Relaxed structures from a DFT study of an O vacancy holding one H in amorphous Sn-Zn oxide (Sn:Zn = 1:1)

They can include metastable forms and reference structures, such as a clean host or a free molecule. Learned potentials proposed many of the starting structures, and made any amorphous part.

A periodic cell (HO92Sn31Zn31, charge +1), relaxed in r2SCAN:
155
Lattice="12.4516 0 0 0 12.4516 0 0 0 12.4516" pbc="T T T"
Sn 3.881 3.178 0.037
O 7.26 4.762 0.204
O 4.666 7.104 0.162
O 2 3.861 0.34
Zn 8.946 7.627 0.316
Sn 4.053 11.918 0.411
Zn 5.58 8.952 0.456
Zn 2.168 9.706 0.49
O 9.403 3.159 0.672
Zn 12.044 8.601 0.714
O 10.211 8.999 0.739
O 6.052 11.244 0.674
O 10.058 5.968 0.803
O 3.647 1.395 0.938
O 7.166 7.592 1.226
Sn 5.898 5.89 1.284
O 0.557 6.833 1.325
O 0.685 0.727 1.435
O 7.218 1.51 1.435
O 11.98 4.401 1.355
Sn 0.671 2.746 1.507
O 4.558 4.334 1.619
Sn 7.661 11.887 1.696
Zn 8.672 4.582 1.863
O 9.645 12.114 2.069
O 8.113 9.953 2.303
O 12.212 10.216 2.281
Zn 2.123 7.127 2.41
O 5.372 9.273 2.404
Sn 10.168 10.146 2.409
O 3.619 11.566 2.361
Sn 11.485 6.076 2.501
O 2.306 9.028 2.463
Zn 3.191 0.944 2.919
O 7.024 4.081 2.865
Zn 0.228 11.992 2.89
O 2.142 2.821 2.989
O 11.814 2.475 3.143
Zn 10.247 1.174 3.21
O 5.966 6.561 3.201
O 11.23 7.908 3.239
Sn 7.029 8.425 3.166
Sn 6.862 2.081 3.4
O 9.782 5.146 3.374
O 2.844 5.728 3.399
O 6.963 0.016 3.543
O 4.804 2.086 3.517
Sn 3.848 9.894 3.502
Sn 3.784 3.9 3.607
H 9.269 5.921 3.769
Zn 0.425 8.989 3.842
O 8.834 2.217 4.027
O 1.579 0.337 4.106
O 8.369 7.241 4.159
O 11.292 12.42 4.247
Zn 0.849 2.107 4.426
Zn 11.086 3.837 4.373
O 12.197 5.427 4.375
O 9.885 9.952 4.402
Sn 6.841 5.351 4.656
O 4.382 8.33 4.735
Zn 9.992 8.053 4.857
O 6.728 9.583 4.928
O 4.779 5.085 4.988
O 1.478 7.647 4.954
O 3.329 10.924 5.142
Sn 3.324 6.646 5.167
Zn 7.183 11.488 5.206
O 6.644 2.481 5.44
O 0.144 10.237 5.383
O 3.452 2.923 5.517
Zn 4.838 1.639 5.75
Sn 10.714 11.246 5.725
O 10.6 2.813 5.925
Sn 1.41 11.823 5.862
Sn 8.572 2.712 6.021
O 0.848 2.935 6.092
Sn 0.278 6.452 6.174
O 2.066 5.437 6.326
O 11.088 7.583 6.356
Sn 5.829 8.584 6.412
O 8.771 11.76 6.373
O 5.661 12.386 6.428
O 6.567 6.69 6.541
O 2.784 0.566 6.811
O 12.119 12.383 6.889
O 4.06 7.242 6.965
Sn 2.536 3.64 7.106
Sn 3.975 11.44 7.109
Zn 8.244 5.974 7.189
Zn 0.098 9.45 7.327
Sn 11.897 3.259 7.434
O 8.857 4.218 7.393
O 10.491 9.961 7.37
O 1.954 10.464 7.372
O 11.775 5.229 7.599
O 4.673 9.674 7.59
Zn 2.894 8.592 7.72
O 8.245 1.718 7.751
Zn 5.188 5.945 7.825
O 1.067 7.757 7.839
O 7.343 9.263 7.781
Zn 6.582 0.79 8.012
O 4.134 4.383 8.205
Zn 10.387 8.052 8.207
Sn 8.769 10.849 8.223
O 5.064 1.762 8.647
O 1.216 3.309 8.598
O 8.803 7.016 8.61
Zn 11.64 0.512 8.697
O 10.847 2.416 8.881
Sn 8.867 3.078 9.132
Zn 1.552 11.315 9.193
O 3.529 11.51 9.159
O 7.216 11.815 9.169
O 10.099 12.001 9.297
O 0.205 9.911 9.419
Zn 11.221 5.625 9.472
O 5.665 6.938 9.495
O 7.031 4.061 9.566
Sn 7.483 8.274 9.593
Sn 5.088 3.422 9.735
Zn 3.758 0.828 9.844
O 11.48 7.481 9.791
O 3.111 8.454 9.768
O 9.105 9.591 9.816
O 0.761 0.494 9.892
Sn 0.96 8.041 9.988
Zn 4.187 10.02 10.258
Zn 10.941 10.337 10.329
O 9.627 4.591 10.388
Zn 1.159 3.091 10.531
O 3.187 2.522 10.612
Zn 7.732 5.463 10.718
Sn 4.023 6.768 10.721
O 6.18 9.52 10.722
O 8.559 1.905 10.773
O 2.03 6.391 10.772
O 12.267 4.799 10.981
Zn 9.701 0.283 11.096
O 4.456 4.814 11.107
Sn 6.715 11.432 11.072
O 4.98 12.4 11.119
O 7.949 7.233 11.194
O 5.692 2.591 11.609
O 11.231 11.692 11.77
Sn 0.449 0.262 11.904
O 0.907 8.8 11.863
O 12.389 2.287 11.957
Sn 10.735 4.302 12.147
O 2.11 11.613 12.104
O 8.289 11.931 12.121
O 3.969 9.906 12.25
Sn 7.549 2.699 12.325
Zn 1.136 5.59 12.296

A periodic cell (HO92Sn31Zn31, charge +1), relaxed in HSE06:
155
Lattice="12.4516 0 0 0 12.4516 0 0 0 12.4516" pbc="T T T"
Sn 3.87 3.174 0.041
O 7.233 4.773 0.218
O 4.651 7.086 0.155
Zn 8.917 7.668 0.323
O 2.032 3.882 0.426
Sn 4.078 11.906 0.422
Zn 5.572 8.943 0.479
Zn 2.176 9.699 0.48
O 9.376 3.203 0.651
O 6.071 11.237 0.683
O 10.035 6.021 0.842
Zn 12.038 8.567 0.753
O 10.207 9.018 0.757
O 3.673 1.381 0.927
O 7.126 7.618 1.214
Sn 5.882 5.896 1.277
O 0.549 6.789 1.314
O 7.232 1.515 1.44
O 11.923 4.37 1.352
O 0.666 0.727 1.463
Sn 0.668 2.749 1.49
O 4.567 4.332 1.616
Sn 7.665 11.892 1.702
Zn 8.65 4.54 1.923
O 9.638 12.119 2.081
O 8.116 9.964 2.324
O 12.199 10.228 2.3
Zn 2.11 7.101 2.388
O 5.374 9.271 2.429
Sn 10.167 10.166 2.408
O 3.629 11.55 2.358
Sn 11.492 6.059 2.504
O 2.314 9.008 2.46
Zn 3.188 0.936 2.905
O 7.003 4.043 2.88
Zn 0.207 12.004 2.923
O 2.148 2.808 2.98
O 11.825 2.475 3.143
Zn 10.239 1.184 3.24
O 5.998 6.541 3.185
O 11.262 7.892 3.215
Sn 7.034 8.423 3.164
Sn 6.851 2.064 3.414
O 9.782 5.161 3.382
O 2.846 5.721 3.401
O 6.973 0.015 3.542
O 4.8 2.087 3.524
Sn 3.838 9.876 3.499
Sn 3.778 3.893 3.59
H 9.262 5.938 3.757
Zn 0.421 8.991 3.848
O 8.815 2.223 4.048
O 1.58 0.328 4.127
O 8.38 7.255 4.124
O 11.274 12.43 4.282
Zn 0.87 2.111 4.417
Zn 11.099 3.84 4.364
O 12.2 5.436 4.371
O 9.921 9.956 4.393
Sn 6.824 5.321 4.649
O 4.381 8.313 4.726
Zn 10.008 8.052 4.816
O 6.731 9.561 4.933
O 4.768 5.079 4.958
O 1.483 7.642 4.956
O 3.33 10.901 5.133
Sn 3.321 6.641 5.154
Zn 7.182 11.473 5.211
O 6.638 2.465 5.447
O 0.156 10.246 5.39
O 3.435 2.936 5.515
Sn 10.726 11.233 5.737
Zn 4.823 1.646 5.767
O 10.569 2.865 5.928
Sn 1.418 11.82 5.867
Sn 8.55 2.753 6.025
O 0.821 2.969 6.073
Sn 0.279 6.468 6.164
O 2.056 5.455 6.323
O 11.081 7.564 6.328
Sn 5.824 8.569 6.401
O 8.784 11.725 6.384
O 5.659 12.374 6.439
O 6.547 6.696 6.549
O 2.809 0.547 6.792
O 4.046 7.232 6.945
O 12.136 12.363 6.899
Sn 2.517 3.666 7.08
Sn 3.981 11.421 7.09
Zn 8.229 5.994 7.188
Sn 11.877 3.291 7.412
O 8.828 4.233 7.406
Zn 0.123 9.485 7.352
O 10.509 9.961 7.383
O 1.97 10.483 7.372
O 11.792 5.248 7.599
O 4.668 9.657 7.557
O 8.255 1.746 7.743
Zn 2.894 8.578 7.727
Zn 5.16 5.951 7.837
O 1.06 7.778 7.846
O 7.328 9.274 7.792
Zn 6.611 0.781 8.005
O 4.115 4.364 8.197
Zn 10.401 8.041 8.173
Sn 8.776 10.842 8.229
O 1.207 3.297 8.552
O 8.796 7.05 8.592
Zn 11.63 0.528 8.69
O 5.111 1.78 8.652
O 10.84 2.439 8.854
Sn 8.853 3.097 9.136
O 3.565 11.501 9.144
Zn 1.584 11.353 9.19
O 7.245 11.821 9.185
O 10.104 12.002 9.293
O 0.242 9.943 9.437
Zn 11.249 5.643 9.481
O 5.638 6.927 9.516
O 7.005 4.066 9.566
Sn 7.496 8.289 9.586
Sn 5.077 3.43 9.735
Zn 3.873 0.802 9.838
O 11.495 7.514 9.767
O 3.11 8.453 9.778
O 9.092 9.614 9.827
O 0.772 0.532 9.909
Sn 0.961 8.067 10
Zn 4.208 10.007 10.255
Zn 10.954 10.347 10.319
Zn 1.214 2.721 10.38
O 9.58 4.612 10.382
O 3.225 2.475 10.616
Zn 7.693 5.476 10.72
Sn 4.003 6.759 10.725
O 6.193 9.526 10.705
O 8.546 1.934 10.779
O 2.017 6.42 10.77
O 12.174 4.847 11.026
Zn 9.69 0.293 11.085
O 4.407 4.801 11.092
Sn 6.743 11.411 11.077
O 5.019 12.371 11.14
O 7.949 7.248 11.179
O 5.685 2.616 11.617
O 11.24 11.714 11.754
Sn 0.466 0.229 11.948
O 0.084 2.238 11.939
O 0.882 8.811 11.875
O 2.13 11.616 12.119
O 8.291 11.938 12.129
Sn 10.65 4.424 12.165
Zn 1.129 5.519 12.242
Sn 7.532 2.711 12.332
O 3.983 9.91 12.253

A periodic cell (HO92Sn31Zn31, charge +1), relaxed in r2SCAN:
155
Lattice="12.4516 0 0 0 12.4516 0 0 0 12.4516" pbc="T T T"
Sn 3.902 3.171 0.023
O 4.717 7.113 0.13
O 2.026 3.864 0.326
O 7.298 4.751 0.251
Zn 8.947 7.651 0.343
Zn 5.621 8.968 0.445
Sn 4.067 11.878 0.404
Zn 2.189 9.638 0.529
O 9.427 3.136 0.658
O 6.078 11.217 0.653
O 10.067 6.007 0.773
Zn 12.03 8.583 0.771
O 10.199 9.035 0.766
O 3.676 1.374 0.902
Sn 5.918 5.906 1.248
O 7.161 7.648 1.239
O 12.001 4.399 1.323
O 0.785 0.715 1.437
O 0.507 6.827 1.408
O 7.203 1.527 1.463
Sn 0.671 2.743 1.48
O 4.62 4.298 1.608
Sn 7.648 11.9 1.705
Zn 8.725 4.482 1.963
O 9.613 12.134 2.129
O 8.093 9.974 2.344
O 12.184 10.246 2.316
O 3.592 11.543 2.346
O 5.329 9.29 2.399
Sn 11.368 6.055 2.526
O 2.266 9.007 2.489
Sn 10.147 10.157 2.456
Zn 1.889 7.092 2.721
Zn 3.085 0.927 2.811
Zn 0.177 12.046 2.889
O 2.155 2.835 2.964
O 7.044 4.041 2.958
O 11.828 2.416 3.125
O 5.975 6.544 3.164
O 11.189 7.92 3.245
Sn 6.969 8.468 3.175
Zn 10.187 1.195 3.338
Sn 6.791 2.04 3.418
O 9.858 5.016 3.367
O 2.97 5.712 3.429
O 4.751 2.01 3.52
Sn 3.803 9.864 3.505
Sn 3.838 3.885 3.586
O 6.89 12.443 3.551
Zn 0.371 9.029 3.853
O 1.561 0.354 4.116
O 8.677 2.098 4.183
Zn 11.135 3.864 4.302
O 8.216 7.271 4.254
O 11.259 12.39 4.275
Zn 0.877 2.162 4.415
O 12.299 5.444 4.353
O 9.87 9.909 4.449
Sn 7.071 5.475 4.566
O 4.444 8.304 4.745
Zn 9.948 7.956 4.822
O 1.556 7.618 4.852
O 6.718 9.607 4.95
O 4.992 5.001 4.979
O 3.315 10.892 5.144
Sn 3.469 6.585 5.181
Zn 7.199 11.493 5.227
O 0.151 10.22 5.419
O 6.391 2.533 5.544
O 3.454 3.001 5.503
Zn 4.5 1.384 5.636
H 5.84 3.344 5.608
Sn 10.709 11.213 5.759
O 10.59 2.918 5.882
Sn 1.417 11.825 5.853
Sn 8.554 3.138 5.966
O 0.869 2.916 6.115
Sn 0.333 6.468 6.122
O 2.137 5.471 6.331
O 11.108 7.561 6.306
Sn 5.898 8.55 6.431
O 8.777 11.736 6.41
O 5.654 12.34 6.402
O 6.676 6.624 6.524
O 2.899 0.568 6.712
O 12.144 12.369 6.894
O 4.181 7.189 6.975
Sn 2.54 3.667 7.125
Sn 3.993 11.372 7.126
Zn 8.305 6.06 7.346
Sn 11.88 3.308 7.403
Zn 0.153 9.49 7.368
O 10.511 9.951 7.435
O 1.981 10.52 7.384
O 9.112 4.399 7.541
O 8.18 1.962 7.6
O 11.896 5.275 7.606
O 4.678 9.605 7.591
Zn 2.953 8.512 7.731
O 1.117 7.787 7.802
O 7.356 9.251 7.809
Zn 6.622 0.867 7.883
Zn 5.3 5.899 7.859
Zn 10.486 8.034 8.148
O 4.172 4.377 8.2
Sn 8.778 10.867 8.259
O 1.224 3.318 8.605
Zn 11.678 0.542 8.693
O 5.106 1.751 8.66
O 8.886 7.129 8.714
O 10.865 2.425 8.855
Sn 8.896 3.108 9.121
O 7.226 11.9 9.123
Zn 1.59 11.311 9.232
O 3.568 11.506 9.156
O 10.128 12.035 9.295
O 0.235 9.913 9.444
O 7.044 4.123 9.52
Zn 11.273 5.619 9.474
O 5.688 6.962 9.495
Sn 5.125 3.412 9.731
Sn 7.504 8.318 9.655
Zn 3.806 0.829 9.843
O 11.525 7.484 9.765
O 3.123 8.444 9.771
O 0.794 0.489 9.883
O 9.029 9.72 9.942
Sn 0.987 8.044 10.02
Zn 4.202 10.017 10.274
Zn 10.955 10.364 10.339
O 9.638 4.616 10.41
Zn 1.182 3.127 10.543
O 3.223 2.527 10.598
O 8.57 1.93 10.738
Sn 4.042 6.755 10.719
O 6.185 9.569 10.711
Zn 7.755 5.463 10.755
O 2.046 6.393 10.815
O 12.286 4.803 10.995
Sn 6.757 11.478 11.034
Zn 9.738 0.319 11.098
O 4.497 4.811 11.103
O 4.994 12.385 11.123
O 7.909 7.238 11.244
O 5.732 2.591 11.601
O 11.252 11.717 11.779
Sn 0.497 0.249 11.9
O 12.443 2.256 11.947
O 0.889 8.781 11.9
O 2.135 11.569 12.068
O 8.277 12.055 12.129
Sn 10.727 4.35 12.157
Sn 7.58 2.685 12.332
O 3.975 9.87 12.255
Zn 1.131 5.614 12.367

A periodic cell (HO92Sn31Zn31, charge +1), relaxed in HSE06:
155
Lattice="12.4516 0 0 0 12.4516 0 0 0 12.4516" pbc="T T T"
Sn 3.901 3.166 0.03
O 4.722 7.096 0.128
O 7.281 4.758 0.252
Zn 8.938 7.662 0.347
O 2.042 3.858 0.364
Sn 4.075 11.874 0.411
Zn 5.606 8.961 0.463
Zn 2.187 9.643 0.517
O 9.414 3.169 0.634
O 6.08 11.23 0.662
O 10.095 6.037 0.77
Zn 12.023 8.569 0.806
O 10.19 9.043 0.799
O 3.701 1.367 0.899
O 7.149 7.65 1.245
O 11.983 4.37 1.317
Sn 5.916 5.904 1.252
O 0.777 0.714 1.44
O 0.517 6.796 1.41
O 7.222 1.543 1.462
Sn 0.674 2.734 1.475
O 4.62 4.301 1.608
Sn 7.642 11.909 1.706
Zn 8.727 4.444 1.997
O 9.598 12.138 2.129
O 12.164 10.25 2.33
O 3.603 11.533 2.344
O 5.33 9.288 2.417
O 8.084 9.99 2.366
Sn 11.389 6.036 2.521
O 2.272 9.003 2.488
Sn 10.136 10.182 2.458
Zn 1.896 7.087 2.72
Zn 3.09 0.92 2.804
Zn 0.166 12.053 2.898
O 2.166 2.827 2.957
O 7.041 4.037 2.962
O 11.841 2.411 3.128
O 5.985 6.535 3.155
O 11.217 7.888 3.236
Sn 6.971 8.466 3.174
Zn 10.178 1.198 3.36
Sn 6.79 2.047 3.416
O 9.879 5.021 3.355
O 2.97 5.7 3.439
O 6.905 0.011 3.548
O 4.758 2.026 3.526
Sn 3.796 9.853 3.503
Sn 3.838 3.883 3.583
Zn 0.353 9.026 3.861
O 1.555 0.344 4.127
O 8.667 2.124 4.189
Zn 11.142 3.862 4.296
O 8.2 7.266 4.252
O 11.231 12.372 4.281
Zn 0.9 2.162 4.412
O 12.305 5.442 4.354
O 9.899 9.892 4.438
Sn 7.055 5.473 4.567
O 4.434 8.293 4.736
Zn 9.958 7.934 4.792
O 1.557 7.606 4.852
O 4.985 5.001 4.962
O 6.711 9.591 4.953
O 3.311 10.877 5.134
Sn 3.465 6.582 5.175
Zn 7.185 11.485 5.227
O 0.156 10.223 5.421
O 6.389 2.546 5.537
O 3.442 3.015 5.508
H 5.844 3.356 5.59
Zn 4.501 1.402 5.657
Sn 10.714 11.191 5.761
O 10.569 2.953 5.885
Sn 1.416 11.82 5.852
Sn 8.541 3.154 5.97
O 0.857 2.934 6.108
Sn 0.332 6.47 6.112
O 2.133 5.483 6.332
O 11.11 7.545 6.297
Sn 5.891 8.542 6.425
O 8.785 11.703 6.411
O 5.649 12.338 6.415
O 6.659 6.632 6.521
O 2.902 0.551 6.694
O 12.147 12.357 6.883
O 4.173 7.186 6.958
Sn 2.526 3.688 7.116
Sn 3.989 11.363 7.107
Zn 8.292 6.073 7.342
Sn 11.871 3.317 7.387
Zn 0.17 9.494 7.373
O 10.522 9.949 7.436
O 1.983 10.533 7.376
O 9.078 4.403 7.544
O 8.173 1.983 7.599
O 11.903 5.272 7.595
O 4.666 9.6 7.557
Zn 2.954 8.496 7.741
O 1.117 7.79 7.808
O 7.334 9.256 7.818
Zn 6.629 0.861 7.9
Zn 5.273 5.906 7.87
Zn 10.491 8.023 8.145
O 4.16 4.362 8.199
Sn 8.784 10.859 8.258
O 1.219 3.315 8.582
Zn 11.672 0.546 8.682
O 5.128 1.766 8.682
O 8.869 7.15 8.7
O 10.854 2.436 8.825
Sn 8.888 3.122 9.12
O 3.587 11.504 9.136
O 7.25 11.897 9.138
Zn 1.603 11.324 9.219
O 10.126 12.032 9.289
O 7.034 4.122 9.537
Zn 11.321 5.609 9.476
O 5.664 6.961 9.509
O 0.256 9.913 9.451
Sn 5.117 3.422 9.74
Sn 7.51 8.332 9.651
Zn 3.844 0.824 9.843
O 11.55 7.476 9.754
O 3.122 8.443 9.784
O 0.787 0.48 9.887
O 9.036 9.718 9.925
Sn 0.991 8.057 10.032
Zn 4.21 10.017 10.271
Zn 10.972 10.386 10.327
O 9.636 4.62 10.408
Zn 1.193 3.065 10.511
O 3.233 2.519 10.611
O 8.563 1.954 10.741
Sn 4.036 6.752 10.729
O 6.197 9.58 10.704
Zn 7.756 5.475 10.756
O 2.046 6.415 10.824
O 12.274 4.782 11.01
Sn 6.759 11.474 11.037
Zn 9.724 0.319 11.091
O 4.466 4.807 11.095
O 5.001 12.365 11.131
O 7.909 7.256 11.233
O 5.728 2.611 11.61
O 11.26 11.737 11.768
Sn 0.508 0.242 11.904
O 0.057 2.232 11.944
O 0.868 8.782 11.91
O 2.145 11.583 12.082
O 8.265 12.054 12.128
Sn 10.705 4.399 12.161
Sn 7.572 2.703 12.329
O 3.98 9.878 12.257
Zn 1.139 5.585 12.356

A periodic cell (HO92Sn31Zn31, charge +1), relaxed in r2SCAN:
155
Lattice="12.4516 0 0 0 12.4516 0 0 0 12.4516" pbc="T T T"
Sn 3.946 3.201 0.105
O 4.538 7.238 0.069
Zn 8.942 7.705 0.331
O 2.076 3.898 0.399
Zn 5.537 9.054 0.387
Zn 2.101 9.679 0.436
Sn 3.974 11.968 0.418
O 7.343 4.854 0.456
O 9.444 3.274 0.66
O 5.981 11.449 0.68
O 10.157 6.071 0.768
Zn 11.999 8.526 0.868
O 10.179 9.061 0.864
O 3.641 1.432 0.987
Sn 5.842 6.05 1.032
O 7.073 7.855 1.084
O 0.698 0.697 1.409
O 12.046 4.349 1.354
O 0.602 6.776 1.379
O 7.274 1.738 1.499
Sn 0.743 2.71 1.507
O 4.673 4.368 1.647
Sn 7.624 12.088 1.653
O 9.631 12.297 1.889
Zn 8.755 4.732 1.958
O 5.305 9.492 2.35
O 8.098 10.198 2.295
O 12.229 10.188 2.264
Sn 10.178 10.376 2.431
O 3.47 11.608 2.364
Zn 2.141 7.103 2.466
O 2.283 9.007 2.45
Sn 11.545 5.953 2.594
O 5.715 6.764 2.903
Zn 0.332 11.945 2.859
Zn 3.234 0.979 2.983
O 2.233 2.812 3.028
Sn 6.986 8.681 3.008
Zn 10.343 1.18 3.146
O 11.902 2.412 3.167
O 7.215 4.237 3.262
O 11.364 7.794 3.276
O 9.94 5.042 3.391
O 6.969 0.126 3.546
Sn 6.958 2.186 3.511
O 2.844 5.694 3.469
Sn 3.769 9.925 3.492
O 4.893 2.153 3.587
Sn 3.876 3.945 3.62
O 8.219 7.255 3.77
Zn 0.415 8.959 3.846
O 11.106 12.079 4.006
O 8.939 2.14 4.105
O 1.5 0.356 4.154
Sn 6.76 5.849 4.323
O 9.822 9.761 4.349
Zn 11.019 3.776 4.363
O 12.347 5.277 4.44
Zn 0.929 2.199 4.455
Zn 9.933 7.811 4.663
O 4.373 8.349 4.712
O 4.925 5.192 4.934
O 6.691 9.673 4.865
O 1.516 7.639 4.979
O 3.27 10.946 5.125
Sn 3.349 6.659 5.198
Zn 7.147 11.554 5.18
O 0.119 10.169 5.399
O 6.794 2.5 5.558
O 3.604 3.071 5.626
Sn 10.656 11.066 5.669
Zn 4.944 1.754 5.826
O 10.734 2.673 5.944
Sn 1.345 11.811 5.883
Sn 8.731 2.479 6.117
Sn 0.283 6.408 6.138
O 6.932 6.841 6.066
O 0.98 2.894 6.165
O 10.99 7.425 6.272
Sn 5.869 8.593 6.343
O 8.761 11.713 6.348
O 2.144 5.483 6.404
O 5.642 12.438 6.436
O 2.726 0.57 6.811
O 11.997 12.34 6.791
O 4.279 7.202 6.954
Sn 3.943 11.459 7.064
Sn 2.582 3.683 7.205
O 8.934 4.092 7.385
Zn 7.809 5.651 7.439
Zn 0.07 9.413 7.358
O 10.439 9.843 7.356
O 1.919 10.46 7.374
Sn 11.98 3.19 7.455
H 6.396 4.727 7.509
O 4.639 9.674 7.478
O 11.868 5.161 7.585
Zn 2.941 8.546 7.705
Zn 5.256 5.816 7.829
O 1.092 7.749 7.818
O 7.302 9.206 7.768
O 8.319 1.575 7.86
Zn 6.564 0.787 8.049
Zn 10.249 7.837 8.087
Sn 8.752 10.801 8.216
O 3.963 4.492 8.493
Zn 11.607 0.413 8.647
O 5.109 1.881 8.643
O 1.24 3.286 8.664
O 8.59 6.864 8.662
O 10.906 2.327 8.873
O 3.54 11.556 9.111
O 7.165 11.763 9.144
Sn 8.97 2.983 9.18
Zn 1.557 11.289 9.181
O 10.073 11.928 9.306
Zn 11.456 5.543 9.447
O 5.621 7.009 9.447
O 0.177 9.892 9.422
Sn 7.376 8.3 9.633
O 11.44 7.428 9.682
O 3.067 8.496 9.748
O 0.722 0.439 9.836
Zn 3.745 0.902 9.781
Sn 5.168 3.487 9.825
O 9.054 9.524 9.794
O 7.21 3.975 9.862
Sn 0.91 8.035 9.98
O 9.817 4.554 10.317
Zn 4.115 10.082 10.266
Zn 10.905 10.285 10.329
Zn 8.158 5.626 10.384
Zn 1.248 3.153 10.591
Sn 3.985 6.779 10.631
O 3.263 2.585 10.66
O 2.02 6.375 10.72
O 6.114 9.584 10.74
O 8.652 1.882 10.85
O 12.367 4.811 11.034
Zn 9.707 0.241 11.138
Sn 6.636 11.515 11.064
O 4.888 12.445 11.09
O 4.603 4.899 11.232
O 7.888 7.237 11.233
O 5.739 2.6 11.673
O 11.226 11.656 11.766
Sn 0.429 0.261 11.86
O 0.062 2.277 11.943
O 0.801 8.725 11.887
O 2.075 11.609 12.047
O 8.236 11.921 12.092
Sn 10.79 4.406 12.182
Sn 7.614 2.872 12.3
Zn 1.211 5.628 12.344
O 3.915 9.97 12.251

A periodic cell (HO92Sn31Zn31, charge +1), relaxed in HSE06:
155
Lattice="12.4516 0 0 0 12.4516 0 0 0 12.4516" pbc="T T T"
Sn 3.946 3.193 0.101
O 4.558 7.217 0.06
Zn 8.931 7.703 0.322
O 2.087 3.883 0.418
Zn 5.53 9.04 0.394
Zn 2.105 9.686 0.428
Sn 3.994 11.958 0.426
O 7.324 4.844 0.471
O 9.439 3.297 0.637
O 5.998 11.445 0.691
O 10.168 6.081 0.757
Zn 11.993 8.52 0.873
O 10.168 9.06 0.863
O 3.678 1.422 0.977
Sn 5.839 6.041 1.04
O 7.068 7.839 1.095
O 12.035 4.336 1.34
O 0.695 0.701 1.416
O 0.601 6.756 1.381
O 7.296 1.745 1.511
Sn 0.74 2.707 1.5
O 4.663 4.37 1.637
Sn 7.626 12.09 1.67
O 9.624 12.268 1.936
Zn 8.75 4.72 1.965
O 8.085 10.192 2.304
O 12.196 10.2 2.281
O 5.295 9.473 2.359
Sn 10.159 10.351 2.423
O 3.506 11.603 2.365
Zn 2.112 7.107 2.495
O 2.277 9.014 2.457
Sn 11.549 5.947 2.581
O 5.708 6.755 2.896
Zn 0.293 11.967 2.874
Zn 3.241 0.977 2.966
O 2.242 2.806 3.015
Sn 6.975 8.677 3.006
Zn 10.332 1.181 3.184
O 11.91 2.415 3.161
O 7.221 4.244 3.29
O 11.359 7.784 3.252
O 9.954 5.048 3.373
Sn 6.958 2.193 3.52
O 2.848 5.69 3.475
Sn 3.762 9.917 3.49
O 6.978 0.14 3.551
O 4.904 2.178 3.586
Sn 3.869 3.944 3.612
O 8.191 7.26 3.781
Zn 0.388 8.966 3.853
O 8.925 2.153 4.123
O 11.117 12.121 4.07
O 1.504 0.34 4.162
Sn 6.735 5.856 4.319
O 9.847 9.77 4.342
Zn 0.944 2.184 4.446
Zn 11.035 3.785 4.351
O 12.344 5.298 4.429
Zn 9.936 7.809 4.647
O 4.362 8.339 4.703
O 4.912 5.189 4.918
O 6.678 9.663 4.862
O 1.513 7.626 4.967
O 3.269 10.932 5.118
Sn 3.346 6.656 5.192
Zn 7.14 11.547 5.185
O 0.119 10.173 5.405
O 6.798 2.504 5.56
O 3.591 3.075 5.625
Sn 10.661 11.064 5.681
Zn 4.952 1.777 5.844
O 10.715 2.71 5.945
Sn 1.34 11.804 5.883
Sn 8.724 2.508 6.122
O 0.963 2.915 6.149
Sn 0.282 6.413 6.127
O 6.906 6.84 6.052
O 10.995 7.415 6.263
Sn 5.859 8.589 6.334
O 2.139 5.494 6.401
O 8.76 11.676 6.362
O 5.63 12.442 6.449
O 2.717 0.549 6.803
O 12.008 12.316 6.809
O 4.271 7.206 6.937
Sn 3.937 11.456 7.049
Sn 2.564 3.696 7.186
Sn 11.973 3.204 7.438
O 8.916 4.101 7.389
Zn 7.797 5.667 7.43
Zn 0.083 9.419 7.367
O 4.635 9.678 7.448
O 10.444 9.839 7.358
O 1.925 10.465 7.366
H 6.381 4.74 7.518
O 11.882 5.166 7.576
Zn 2.943 8.548 7.71
Zn 5.22 5.822 7.839
O 1.095 7.752 7.824
O 7.281 9.201 7.774
O 8.326 1.595 7.85
Zn 6.586 0.77 8.058
Zn 10.257 7.831 8.087
Sn 8.757 10.786 8.221
O 3.961 4.452 8.471
O 1.234 3.279 8.637
Zn 11.603 0.424 8.655
O 5.146 1.878 8.668
O 8.578 6.877 8.656
O 10.897 2.344 8.845
O 3.557 11.553 9.097
Sn 8.964 2.997 9.177
Zn 1.57 11.304 9.165
O 7.195 11.758 9.168
O 10.071 11.919 9.303
Zn 11.484 5.538 9.449
O 0.197 9.891 9.429
O 5.601 7.019 9.454
Sn 7.372 8.303 9.628
O 11.467 7.423 9.674
Zn 3.796 0.891 9.786
Sn 5.169 3.488 9.823
O 7.202 3.981 9.843
O 3.071 8.492 9.757
O 9.05 9.517 9.784
O 0.719 0.428 9.852
Sn 0.919 8.043 9.984
O 9.815 4.559 10.313
Zn 4.129 10.081 10.263
Zn 10.923 10.303 10.321
Zn 8.155 5.633 10.359
Zn 1.257 3.104 10.562
Sn 3.983 6.778 10.639
O 3.279 2.573 10.667
O 2.022 6.395 10.73
O 6.131 9.589 10.741
O 8.651 1.911 10.847
O 12.358 4.788 11.039
Zn 9.7 0.249 11.127
Sn 6.654 11.502 11.078
O 4.909 12.416 11.102
O 4.579 4.892 11.206
O 7.879 7.242 11.218
O 5.746 2.623 11.676
O 11.234 11.679 11.759
Sn 0.443 0.252 11.872
O 0.109 2.253 11.942
O 0.797 8.726 11.89
O 2.089 11.621 12.074
O 8.227 11.961 12.107
Sn 10.777 4.435 12.177
Sn 7.613 2.87 12.308
Zn 1.213 5.6 12.339
O 3.923 9.974 12.25
